Simulation summary

crystal & case & method & remark & quadrupole coupling C_Q of ¹⁷O [MHz] \\
\hline
a-In–Ga–Zn–O with cation ratio In:Ga:Zn = 3:1:2 & O atom (bonded to 3 In and 1 Zn; 3.24 Å from the defect) at interstitial H (charge +1; as a hydroxyl; nearest metals In at 2.4 Å, In at 2.4 Å, Ga at 2.4 Å, Zn at 2.6 Å and Zn at 3.2 Å) & LAK on r²SCAN geometries & such values missed their lab check; a learned potential made the glass & -1.38 \\